DFT results

| Compound | System | Functional | Remark | Transition-state level, with the zero of energy at the separated reactants [eV] | Transition-state energy relative to the adsorbed state [eV] |
|---|---|---|---|---|---|
| methylated amorphous SiO2 with 2.8 Si-CH3/nm² and 1.4 OH/nm² (model of SiOCH) | reaction [C4H10O3P]* + Ru(tmm)(CO)3 → [C4H10O3P]Ru(tmm)(CO)2* + CO (Ru(tmm)(CO)3 = tricarbonyl(trimethylenemethane)ruthenium) at a full inhibitor layer of butylphosphonic acid (bound by BuPO3H2 + OH* → PC4H10O3* + H2O; 0.7 per nm²), simulation cell cross-section 1.45 nm² | ωB97M-V//r2SCAN+rVV10 | not checked against measurements; an unconfirmed saddle; one patch of a glass that a learned potential made; the slab may have a lower form | 1.27 | 1.91 |